DFT results

| Crystal | Symmetry | Case | Functional | Remark | Result |
|---|---|---|---|---|---|
| Cd3SeTe2 | P-4m2 | - | optB86b-vdW | - | calculated minimum direct band gap 0.401 eV |
| HfIn2 | P4/mmm | - | PBEsol | - | direction-averaged ρλ 11.17 10⁻¹⁶ Ω m²; ρ_0λ within the basal plane 9.549 10⁻¹⁶ Ω m²; ρλ figure of merit for c-axis transport 16.88 10⁻¹⁶ Ω m²; VRH Poisson's ratio 0.341; longitudinal sound velocity v_l (polycrystalline) 3.448 km/s; aggregate shear-wave velocity V_S 1.693 km/s |
| Ag₂KRbSe₂ | P3̄m1 | - | PET-OMat-S+D3(BJ) (machine-learned potential) | - | VRH shear modulus G 17.88 GPa; Hill Young's modulus E_H 44.92 GPa; stiffness matrix element C11 80.21 GPa; stiffness matrix element C12 36.37 GPa; stiffness matrix element C13 13.79 GPa; stiffness matrix element C33 30.39 GPa |
| FeSbS | Pmn2₁ | - | WC | - | near-Fermi-level density of states (DOS, window half-width ≈ 0.2 eV) 0.645 states/eV per atom; near-E_F spin polarization -56.95 %; largest local magnetic moment (spin contribution) 0.589 μ_B |
| Ga₃TeSe₂ | Cm | +1% biaxial strain in the (001) plane | mTASK | - | calculated minimum direct band gap 2.011 eV |
| Ga₂SSe₂ | Cm | - | PBEsol | - | bulk modulus K 34 GPa |
| SnPb₃Te₄ | R3̄m | - | PBEsol | - | softest optical mode frequency at q = 0 (negative if unstable) 39.16 1/cm |
| BaSrMoWO8 | I-4m2 | - | PBEsol | - | formation energy from the elements -2.6 eV/atom |
| GaIn₅Rh₄Ru₂ | I4mm | - | PBEsol | - | volume per atom 16 Å³/atom |
| SnZnAu₂Te₄ | I4̄2m | - | r²SCAN | without LO-TO splitting | highest optical phonon frequency at Γ 180 1/cm |
| Al4AsBi3 | Pmm2 | - | PBEsol | without LO-TO splitting | highest optical phonon frequency at Γ 328 1/cm |
| Y3LuCo4 | Cm | at 2.5 GPa | r2SCAN-L | - | near-Fermi-level density of states (DOS, window half-width ≈ 0.2 eV) 0.963 states/eV per atom |
| AgCuCa | Imma | - | LDA | - | near-Fermi-level density of states (DOS, window half-width ≈ 0.2 eV) 0.611 states/eV per atom |
| Sn₂Pb₃MgTe₆ | C2/m | at 8 GPa | PBEsol | - | volume per atom 28 Å³/atom |
| AlIn₃P₃Sb | R3m | - | PBEsol | - | softest optical mode frequency at q = 0 (negative if unstable) 31.59 1/cm |
| Sc3Co2Ga | P4/mmm | - | HSE06 | - | near-Fermi-level density of states (DOS, window half-width ≈ 0.2 eV) 0.337 states/eV per atom; near-E_F spin polarization 30.28 %; VRH shear modulus G 70.84 GPa; Hill Young's modulus E_H 167.4 GPa; stiffness matrix element C11 170.0 GPa; stiffness matrix element C12 39.91 GPa |